According to HSE06 ΔSCF, a Si atom (bonded to 1 H at 1.50 Å and 3 N at 1.67 to 1.74 Å; bonded to the added H; 1.8 Å into the amorphous Si3N4 from the interface) at an N vacancy with added H (charge 0; 0.3 Å into the amorphous Si3N4 from the interface) in a stack of Si3N4-on-silicon system with (001) substrate orientation (remark: atoms' shifts narrowly missed their lab check; one small model of the interface; atoms move off their sites; the frozen core made Si's shifts 12% too large in test molecules) has a defect-induced shift in the Si 2p binding energy of the same atom of -0.58 eV.
According to HSE06 ΔSCF, a Si atom (bonded to 3 O at 1.61 to 1.63 Å and 1 Si at 2.36 Å; 1.4 Å from the defect's centre; 3.5 Å into the amorphous SiO2 from the interface at the C face (000-1) of 4H-SiC) at an O vacancy (charge 0; 3.4 Å into the amorphous SiO2 from the interface at the C face (000-1) of 4H-SiC) in a stack of nitrided SiO2 on the polar faces of 4H-SiC (remark: atoms' shifts narrowly missed their lab check; one small model of the interface; the frozen core made Si's shifts 12% too large in test molecules; includes this model's interface dipole) has a Si 2p binding energy minus its average over interior sites of the 4H-SiC without the defect of 1.72 eV.
According to HSE06 ΔSCF, a Si atom (bonded to 3 O at 1.63 to 1.65 Å and 1 Si at 2.52 Å; 1.3 Å from the defect's centre; 4.7 Å into the amorphous SiO2 from the interface) at an O vacancy (charge 0; 5.6 Å into the amorphous SiO2 from the interface) in a stack of SiO2/Si0.75Ge0.25(001) system with the in-plane lattice parameter fixed to that of Si (remark: atoms' shifts narrowly missed their lab check; one small model of the interface; the alloy is an ordered stand-in; the frozen core made Si's shifts 12% too large in test molecules) has a defect-induced shift in the Si 2p binding energy of the same atom of -0.59 eV.
At the HSE06 ΔSCF level, a Si atom (bonded to 3 Si at 2.33 to 2.35 Å and 1 Ge at 2.39 Å; 3.2 Å from the defect's centre; 6.3 Å into the Si0.5Ge0.5 from the interface) at interstitial H (charge +1; 8.3 Å into the Si0.5Ge0.5 from the interface) in a stack of pseudomorphic Si0.5Ge0.5/Si(001) (remark: atoms' shifts narrowly missed their lab check; one small model of the interface; the frozen core made Si's shifts 12% too large in test molecules) shows a Si 2p CLS vs. the mean BE in the defect-free Si0.5Ge0.5 interior of 0.33 eV.
At the r2SCAN ΔSCF on HSE06 geometries level, a Si atom (bonded to 4 N at 1.66 to 1.85 Å; 2.8 Å from the defect's centre; 4.5 Å into the amorphous Si3N4 from the other interface) at a Si dangling bond (backed by three N) with Sb in place of the Si (charge +1; spin moment 1 μB; 6.7 Å into the amorphous Si3N4 from the interface) in a stack of SiO2/Si3N4 stack (remark: atoms' shifts narrowly missed their lab check; one small model of the interface; the mean of any spin-split line; the frozen core made Si's shifts 12% too large in test molecules) shows a Si 2p core-electron binding energy shift (ΔCEBE), zeroed at the interior average of the amorphous Si3N4 film without the defect of 0.32 eV.
At the r2SCAN ΔSCF on HSE06 geometries level, a Si atom (bonded to 3 Si at 2.33 to 2.38 Å and 1 Al at 2.41 Å; bonded to the added Al; 1.9 Å into the Si from the interface) at a Si dangling bond (backed by three Si, a model of the Pb1 centre) with Al in place of the Si (charge 0; 0.8 Å into the Si from the interface) in a stack of SiO2 on Si(001) (remark: atoms' shifts narrowly missed their lab check; one small model of the interface; the frozen core made Si's shifts 12% too large in test molecules) shows a ΔEB(Si 2p) referenced to the mean EB inside the Si without the defect of -0.35 eV.
At the PBEsol ΔSCF on HSE06 geometries level, a Si atom (bonded to 4 O at 1.61 to 1.65 Å; 2.6 Å from the defect's centre; 1.2 Å into the amorphous SiO2 from the interface) at an O vacancy (charge +2; 0.6 Å into the amorphous SiO2 from the interface) in a stack of amorphous SiO2 with a monoclinic HfO2(001) overlayer (remark: atoms' shifts narrowly missed their lab check; one small model of the interface; the frozen core made Si's shifts 12% too large in test molecules) shows a Si 2p core-electron binding energy shift (ΔCEBE), zeroed at the interior average of the amorphous SiO2 film without the defect of 0.27 eV, an initial-state component of the Si 2p binding-energy shift, referenced to the average peak position inside the pristine a-SiO2 of 0.76 eV and a Si 2p binding energy shift arising from final-state effects, relative to the average line inside the amorphous SiO2 in the absence of the defect of -0.49 eV.
At the HSE06 ΔSCF level, a Si atom (bonded to 3 N at 1.75 to 1.83 Å and 1 Si at 2.57 Å; 1.3 Å from the defect's centre; 3.3 Å into the amorphous Si3N4 from the interface at the N face (000-1) of GaN) at an N vacancy (charge +1; 4.0 Å into the amorphous Si3N4 from the interface at the N face (000-1) of GaN) in a stack of Si3N4 on polar GaN surfaces (remark: atoms' shifts narrowly missed their lab check; one small model of the interface; the frozen core made Si's shifts 12% too large in test molecules) shows a defect-induced shift in the Si 2p binding energy of the same atom of 0.58 eV.
According to r2SCAN ΔSCF on HSE06 geometries, a Si atom (bonded to 4 O at 1.59 to 1.68 Å; 2.8 Å from the defect's centre; 3.6 Å into the amorphous SiO2 from the interface) at an O vacancy (charge +2; 2.9 Å into the amorphous SiO2 from the interface) in a stack of a-SiO2 on a-InGaZnO4 (model 2) (remark: atoms' shifts narrowly missed their lab check; one small model of the interface; includes a wider rearrangement of the stack; atoms move off their sites; the frozen core made Si's shifts 12% too large in test molecules) has a defect-induced shift in the Si 2p binding energy of the same atom of 0.60 eV.
According to HSE06 ΔSCF on r2SCAN geometries, the Cl_C–B_C center in 4H-SiC in P63mc, hexagonal (4H polytype, charge 0, on the C site with 4 Si at 1.88 to 1.90 Å and the C site with 4 Si at 1.89 Å, atom: Si with 2 C at 1.83 to 1.84 Å, 1 B at 1.85 Å and 1 Cl at 2.30 Å, 1.9 Å from the defect) (remark: such values missed their lab check; the frozen core may make Si's shifts 10 to 20% too large) has a Si 2p binding energy shift with respect to the corresponding site in the pristine bulk of 0.13 eV and a ΔEB(Si 2p) relative to the perfect-crystal Si site average of 0.15 eV.
According to PBEsol ΔSCF on r2SCAN geometries, the Va_Al–Si_Al center in zinc-blende AlAs in F-43m, cubic (charge -2, atom: Si with 4 As at 2.33 to 2.42 Å, part of the defect) (remark: such values missed their lab check; one k-point can split like atoms by about 0.3 eV; the frozen core may make Si's shifts 10 to 20% too large) has a Si 2p core-level shift with respect to Si_Al in the +1 charge state of -1.04 eV.
At the PBEsol ΔSCF on r2SCAN geometries level, the Si_Al–N_O center in rhombohedral LaAlO3 in R-3c, rhombohedral (charge 0, atom: Si with 1 N at 1.79 Å and 5 O at 1.84 to 1.86 Å, part of the defect) (remark: such values missed their lab check; the frozen core may make Si's shifts 10 to 20% too large) shows a Si 2p core-level shift with respect to Si_Al in the +1 charge state of -0.55 eV.